Calculated properties

ordered Hf0.5Ti0.5Sn2 (I422, tetragonal) by optPBE-vdW -> density of states within about 0.4 eV of the Fermi level 0.717 states/eV per atom
AlNb2C (Cm, monoclinic) by r²SCAN+SOC -> density of states within about 0.4 eV of the Fermi level 0.333 states/eV per atom
MgLaY (I4mm) by optB86b-vdW -> density of states within about 0.4 eV of the Fermi level 1.251 states/eV per atom
In4Cd3ZnMg4 (P-43m, cubic) by PBEsol -> density of states within about 0.4 eV of the Fermi level 0.362 states/eV per atom
Sn4GaZnCo6 (P6/mmm, hexagonal), using the Co6ZnGaGe4 cell parameters by GAM -> density of states within about 0.4 eV of the Fermi level 0.908 states/eV per atom, spin polarisation near the Fermi level -45.26 %, largest spin moment on one atom 0.773 μB
BiSn6Au3Sb2 (C2/m, monoclinic), under uniaxial strain of +0.75% in the [001] direction by optB86b-vdW -> density of states within about 0.4 eV of the Fermi level 0.477 states/eV per atom
NbTa2Mg3N6 (C2/m, monoclinic) by TM -> density of states within about 0.4 eV of the Fermi level 0.311 states/eV per atom
PtNb2Ta2 (Cm, monoclinic) by OFR2 -> density of states within about 0.4 eV of the Fermi level 0.799 states/eV per atom
Sn2Zn4Cd5Mg (I4/mmm, tetragonal) by PBEsol -> density of states within about 0.4 eV of the Fermi level 0.339 states/eV per atom, highest zone-centre vibration of the computed cell 212.7 cm⁻¹
RhSi2 (Fm-3m, cubic) by MS-B86bl -> density of states within about 0.4 eV of the Fermi level 0.323 states/eV per atom
NiIrMo2 (Pmmm, orthorhombic) by r²SCAN+rVV10 -> density of states within about 0.4 eV of the Fermi level 0.718 states/eV per atom
Ni10AuAg (C2/m, monoclinic) by PBEsol -> density of states within about 0.4 eV of the Fermi level 1.514 states/eV per atom, spin polarisation near the Fermi level -60.19 %, shear modulus (Hill average) 83.36 GPa, Young's modulus (Hill average) 220.7 GPa, highest zone-centre vibration of the computed cell 290.7 cm⁻¹, largest spin moment on one atom 0.592 μB
Ni6In5Sn (R32), +0.75% shear strain between [0001] and [1-100] by r2SCAN -> density of states within about 0.4 eV of the Fermi level 0.508 states/eV per atom, energy relative to the unstrained cell 0.146 meV/atom, shear stress 0.357 GPa
AlTi3CN (P-3m1, trigonal) by r2SCAN -> density of states within about 0.4 eV of the Fermi level 0.397 states/eV per atom
Cu3NiAl8 (Pm-3m) by r²SCAN+rVV10 (remark: doubtful) -> density of states within about 0.4 eV of the Fermi level 0.269 states/eV per atom
FePt3 (P4/mmm) by PBEsol -> density of states within about 0.4 eV of the Fermi level 0.928 states/eV per atom, largest spin moment on one atom 3.296 μB [measured: FePt3 (Cu3Au type, Pm-3m): ordered moment 3.3 μB (for Fe, 0 K, saturation moment)]
Sn2Ag (I4/mcm, tetragonal) by HSE06 -> density of states within about 0.4 eV of the Fermi level 0.381 states/eV per atom
Ga3PtLa (Fmm2, orthorhombic) by PBEsol -> density of states within about 0.4 eV of the Fermi level 0.453 states/eV per atom
BaMg2Cu2 (Fmmm) by MS0 -> density of states within about 0.4 eV of the Fermi level 0.542 states/eV per atom
SnW3Se4Te4 (Pmm2, orthorhombic) by HSE06 -> density of states within about 0.4 eV of the Fermi level 0.192 states/eV per atom
IrPtZr2Si2 (Pmn2_1, orthorhombic) by M11-L -> density of states within about 0.4 eV of the Fermi level 0.475 states/eV per atom
CoWVTi (Imm2, orthorhombic) by r²SCAN+rVV10 -> density of states within about 0.4 eV of the Fermi level 0.655 states/eV per atom
Hf3Ru2Ga (P4/mmm) by WC -> density of states within about 0.4 eV of the Fermi level 0.635 states/eV per atom
Sn2Pb3Si3 (Amm2) by PBEsol -> density of states within about 0.4 eV of the Fermi level 0.237 states/eV per atom, highest zone-centre vibration of the computed cell 365.3 cm⁻¹